{"formula": "tetragonal MgLaRu2Ge2", "sg": "P4mm, #99", "case": "nickel incorporated on the ruthenium sublattice, on 1 of 8 sublattice sites", "xc": "r2SCAN+rVV10", "density of states within about 0.4 eV of the Fermi level [states/eV per atom]": 0.456}
{"formula": "cubic Hf6PdSb", "sg": "Pm-3, #200", "xc": "LAK", "density of states within about 0.4 eV of the Fermi level [states/eV per atom]": 0.861}
{"formula": "cubic MgScNiCu", "sg": "F-43m, #216", "xc": "PBEsol", "density of states within about 0.4 eV of the Fermi level [states/eV per atom]": 0.656}
{"formula": "tetragonal MnGaGe", "sg": "P4/nmm, #129", "case": "platinum incorporated on the germanium sublattice, on 1 of 8 sublattice sites", "xc": "SOGGA11", "density of states within about 0.4 eV of the Fermi level [states/eV per atom]": 0.542, "spin polarisation near the Fermi level [%]": -25.37, "net spin moment of the cell [μB]": 14.45, "largest spin moment on one atom [μB]": 1.921}
{"formula": "cubic TaCo2Al", "sg": "Fm-3m, #225", "case": "chromium incorporated on the aluminum sublattice, on 1 of 8 sublattice sites", "xc": "r2SCAN+rVV10", "density of states within about 0.4 eV of the Fermi level [states/eV per atom]": 0.262, "spin polarisation near the Fermi level [%]": 96.84, "net spin moment of the cell [μB]": 19, "largest spin moment on one atom [μB]": 2.725}
{"formula": "Cu3Au-type PdCu3", "case": "tantalum incorporated on the palladium sublattice, on 1 of 8 sublattice sites", "xc": "PBEsol", "density of states within about 0.4 eV of the Fermi level [states/eV per atom]": 0.427}
{"formula": "Pt3Al", "sg": "P4/mbm", "case": "Sn substituting for Al, 1 in 8", "xc": "rMS-RPBEl", "density of states within about 0.4 eV of the Fermi level [states/eV per atom]": 0.492}
{"formula": "tetragonal La12AgAl3", "sg": "P4/mmm, #123", "case": "cadmium incorporated on the aluminum sublattice (site 2 of 2), on 1 of 6 sublattice sites", "xc": "HISS", "density of states within about 0.4 eV of the Fermi level [states/eV per atom]": 0.997}
{"formula": "CsCl-type NiMn", "case": "tantalum incorporated on the nickel sublattice, on 1 of 16 sublattice sites", "xc": "r2SCAN", "density of states within about 0.4 eV of the Fermi level [states/eV per atom]": 0.442, "spin polarisation near the Fermi level [%]": -24.68, "net spin moment of the cell [μB]": 72.85, "largest spin moment on one atom [μB]": 3.861}
{"formula": "tetragonal La2Pt3NiSi4", "sg": "P-4m2, #115", "case": "neutral platinum vacancy (4-fold site), cell size N_atoms = 30", "xc": "HSE06", "density of states within about 0.4 eV of the Fermi level [states/eV per atom]": 0.380}
{"formula": "Cu3Au-type MnNi3", "case": "chromium incorporated on the nickel sublattice, on 1 of 24 sublattice sites", "xc": "r2SCAN", "density of states within about 0.4 eV of the Fermi level [states/eV per atom]": 0.703, "spin polarisation near the Fermi level [%]": -13.48, "largest spin moment on one atom [μB]": 3.619}
{"formula": "hexagonal Ta4ZnGaC2", "sg": "P-6m2, #187", "xc": "PBEsol", "density of states within about 0.4 eV of the Fermi level [states/eV per atom]": 0.363}
{"formula": "hexagonal Sc3C2Sb", "sg": "P63/mmc, #194", "case": "hafnium incorporated on the scandium sublattice (3-fold site), on 1 of 18 sublattice sites", "xc": "r2SCAN+D3(BJ)-ATM", "remark": "doubtful: the cells may differ in a second way, such as a distortion that only some of them made, so their differences needn't come from the stated change", "density of states within about 0.4 eV of the Fermi level [states/eV per atom]": 0.373}
{"formula": "SnGeTe3", "sg": "P-31m", "case": "neutral Te-on-Sn antisite, 30-atom cell", "xc": "optB86b-vdW", "density of states within about 0.4 eV of the Fermi level [states/eV per atom]": 0.308}
{"formula": "monoclinic Ti5Ta3C4", "sg": "Cm, #8", "xc": "r2SCAN+SOC", "density of states within about 0.4 eV of the Fermi level [states/eV per atom]": 0.584}
{"formula": "rhombohedral TiTaC2", "sg": "R-3m, #166", "case": "molybdenum incorporated on the titanium sublattice (site 2 of 3), with 25% molybdenum", "xc": "PBEsol", "density of states within about 0.4 eV of the Fermi level [states/eV per atom]": 0.325}